DFT results

## Hf1 Se2 Te2 Zr1 (space group Pm)
r2SCAN+D3(BJ) results
unit-cell parameter a: 6.709 Å
lattice constant b: 3.880 Å
c-axis lattice parameter: 13.08 Å

## Co4 Fe1 (space group P-3m1)
PBEsol results
remark: without LO-TO splitting
highest-frequency Γ mode without LO–TO splitting: 296 cm^-1

## Pd2 Zn7 Zr3 (space group C2/m), W_Zr center (15-fold site), sublattice concentration 1/9
vdW-DF2 results
density of electronic states g(E) within roughly 0.4 eV on either side of the Fermi level: 0.752 states/eV per atom

## Zr3In, (0001) film, about 10 Å thick
HSE06 results
computed electronic band gap: 0.00 eV

## (110)-oriented Bi2 Mg2 Sr1 surface (space group C2/m), film thickness 9.0 Å
PBEsol results
conduction band minimum below the vacuum level: 3.67 eV

## As1 Lu1 P3 Te4 Y7 (space group C2/m), widely separated impurity pair
r²SCAN results
density of electronic states g(E) within roughly 0.4 eV on either side of the Fermi level: 0.344 states/eV per atom

## Pb6 Se5 (space group C2/m)
r²SCAN results
formation energy from the elements: -0.51 eV/atom

## O1 Po1 Th1 (space group P4/nmm), nanosheet, 1L nanosheet
rVV10 results
cleavage energy: 0.46 J/m2

## Au1 Ba1 Sn1 (space group P-6m2)
PBEsol results
cell volume per atom: 29.4 Å^3/atom

## Al6 Cu1 (space group I4/mmm)
EAM (force field) results
cell volume per atom: 15.0 Å^3/atom

## Ba1 Pd1 Sn3, slab model of the (100) surface, ≈10 Å thick, Pd → Pt substitution at the outermost Pd sites
HSE06 results
WF: 3.85 eV

## Nb4VC2N3 (space group P3m1), Co substituting for V, 1 in 4
r²SCAN results
unit-cell parameter a: 2.961 Å
c-axis lattice parameter: 14.07 Å
mean dopant–neighbour distance over the 6 closest atoms: 2.219 Å
volume change per atom: 0.064 %